{"compound": "LaOBr", "space_group": "P4/nmm", "method": "r2SCAN+rVV10", "density [g/cm³]": 6.13, "energy above competing phases [meV/atom]": -182, "cohesive energy [eV/atom]": 6.17, "experiment": "density = 6.11 g/cm³ (PbFCl type, X-ray density from lattice constants, X-ray diffraction)"}
{"compound": "LiCu2O2", "space_group": "Pnma", "method": "r2SCAN+rVV10", "density [g/cm³]": 5.59, "energy above competing phases [meV/atom]": -25, "cohesive energy [eV/atom]": 4.24}
{"compound": "TaAlGe", "space_group": "Fdd2", "method": "r²SCAN", "density [g/cm³]": 9.68, "energy above competing phases [meV/atom]": 17, "cohesive energy [eV/atom]": 5.44, "states at Fermi level [per eV per atom]": 0.28}
{"compound": "Be2Ge2As3P", "space_group": "C2", "method": "r²SCAN", "density [g/cm³]": 4.54, "energy above competing phases [meV/atom]": 3, "cohesive energy [eV/atom]": 3.68}
{"compound": "As2S5", "space_group": "Fdd2", "method": "r2SCAN+rVV10", "density [g/cm³]": 2.68, "energy above competing phases [meV/atom]": 65, "cohesive energy [eV/atom]": 3.11}
{"compound": "Zn2SnSe4", "space_group": "I-42m", "method": "r²SCAN", "density [g/cm³]": 5.19, "energy above competing phases [meV/atom]": 19, "cohesive energy [eV/atom]": 2.98}
{"compound": "ZrPd6Zn", "space_group": "P4/mmm", "method": "r²SCAN", "density [g/cm³]": 10.76, "energy above competing phases [meV/atom]": 10, "cohesive energy [eV/atom]": 4.58, "states at Fermi level [per eV per atom]": 0.53}
{"compound": "KC2O2N5", "space_group": "P-1", "method": "r²SCAN", "density [g/cm³]": 2.11, "energy above competing phases [meV/atom]": 669, "cohesive energy [eV/atom]": 4.59}
{"compound": "Li3YIn4", "space_group": "Im-3m", "method": "r2SCAN+rVV10", "density [g/cm³]": 5.37, "energy above competing phases [meV/atom]": 58, "cohesive energy [eV/atom]": 2.87, "states at Fermi level [per eV per atom]": 0.39}
{"compound": "NaCd3", "space_group": "Fm-3m", "method": "r2SCAN+rVV10", "density [g/cm³]": 6.94, "energy above competing phases [meV/atom]": 38, "cohesive energy [eV/atom]": 1.35, "states at Fermi level [per eV per atom]": 0.28}
{"compound": "β-MgMoO4", "method": "r²SCAN", "density [g/cm³]": 3.81, "energy above competing phases [meV/atom]": -46, "cohesive energy [eV/atom]": 5.61}
{"compound": "LiNiNbO4", "space_group": "P4_122", "method": "r2SCAN+U", "density [g/cm³]": 4.78, "energy above competing phases [meV/atom]": 44}
{"compound": "Ag3Pb", "space_group": "I4/mmm", "method": "r²SCAN", "density [g/cm³]": 11.00, "energy above competing phases [meV/atom]": 93, "cohesive energy [eV/atom]": 2.76, "states at Fermi level [per eV per atom]": 0.29}
{"compound": "MnSn2", "space_group": "I4/mcm", "method": "r²SCAN", "density [g/cm³]": 7.68, "energy above competing phases [meV/atom]": 49, "cohesive energy [eV/atom]": 3.23, "states at Fermi level [per eV per atom]": 0.36}
{"compound": "LaPdSbO6", "space_group": "P312", "method": "r²SCAN", "density [g/cm³]": 6.19, "energy above competing phases [meV/atom]": -38, "cohesive energy [eV/atom]": 4.98}
{"compound": "CaAsP2", "space_group": "P-1", "method": "HSE06", "density [g/cm³]": 3.47, "energy above competing phases [meV/atom]": 39}
{"compound": "La3Pd6Al2", "space_group": "Im-3m", "method": "r²SCAN", "density [g/cm³]": 8.13, "energy above competing phases [meV/atom]": 35, "cohesive energy [eV/atom]": 4.83, "states at Fermi level [per eV per atom]": 0.38}
{"compound": "NdBiO2Cl2", "space_group": "P4/nmm", "method": "r²SCAN", "density [g/cm³]": 6.72, "energy above competing phases [meV/atom]": 25}
{"compound": "SrCdGa", "space_group": "C2/m", "method": "r²SCAN", "density [g/cm³]": 5.71, "energy above competing phases [meV/atom]": 25, "cohesive energy [eV/atom]": 2.37, "states at Fermi level [per eV per atom]": 0.44}
{"compound": "Ho2ZnSb4", "space_group": "P-4m2", "method": "r2SCAN+rVV10", "density [g/cm³]": 8.17, "energy above competing phases [meV/atom]": 30, "states at Fermi level [per eV per atom]": 0.30}
{"compound": "HfZr5C5", "space_group": "C2/m", "method": "r²SCAN", "density [g/cm³]": 7.41, "energy above competing phases [meV/atom]": 51, "cohesive energy [eV/atom]": 7.56, "states at Fermi level [per eV per atom]": 0.32}
{"compound": "Ho4RhIn", "space_group": "F-43m", "method": "r²SCAN", "density [g/cm³]": 9.41, "energy above competing phases [meV/atom]": -12, "states at Fermi level [per eV per atom]": 0.44}
{"compound": "GdCrB4", "space_group": "Pbam", "method": "r²SCAN", "density [g/cm³]": 6.98, "energy above competing phases [meV/atom]": -90, "cohesive energy [eV/atom]": 6.03, "states at Fermi level [per eV per atom]": 0.05}
{"compound": "CaMgZnAs2", "space_group": "P3m1", "method": "r²SCAN", "density [g/cm³]": 4.23, "cohesive energy [eV/atom]": 3.18}
{"compound": "Zr4CN3", "space_group": "R-3m", "method": "r²SCAN", "density [g/cm³]": 7.05, "energy above competing phases [meV/atom]": 14, "cohesive energy [eV/atom]": 7.31, "states at Fermi level [per eV per atom]": 0.29}
{"compound": "Na2InTi(PO4)3", "space_group": "Cc", "method": "r²SCAN", "density [g/cm³]": 3.36, "energy above competing phases [meV/atom]": 34, "cohesive energy [eV/atom]": 5.34}
{"compound": "SrSmAl4", "space_group": "F-43m", "method": "r²SCAN", "density [g/cm³]": 4.35, "energy above competing phases [meV/atom]": 36, "states at Fermi level [per eV per atom]": 0.46}
{"compound": "Nb2FeB2", "space_group": "P4/mbm", "method": "r²SCAN", "density [g/cm³]": 7.65, "energy above competing phases [meV/atom]": 17, "cohesive energy [eV/atom]": 6.63, "states at Fermi level [per eV per atom]": 0.32}
{"compound": "Mn5VO8", "space_group": "C2/m", "method": "r2SCAN+U", "density [g/cm³]": 4.65, "energy above competing phases [meV/atom]": -4}
{"compound": "WC-type WN", "method": "GGA-PBEsol", "density [g/cm³]": 16.33, "energy above competing phases [meV/atom]": 267, "states at Fermi level [per eV per atom]": 0.49, "experiment": "density = 15940 kg/m³, or 15.94 g/cm³ (hexagonal)"}
{"compound": "CaAgZn", "space_group": "C2/m", "method": "r²SCAN", "density [g/cm³]": 5.41, "energy above competing phases [meV/atom]": 3, "cohesive energy [eV/atom]": 2.44, "states at Fermi level [per eV per atom]": 0.54}
{"compound": "Cs4RuO5", "space_group": "C2", "method": "r²SCAN", "density [g/cm³]": 5.04, "energy above competing phases [meV/atom]": -12, "cohesive energy [eV/atom]": 3.77}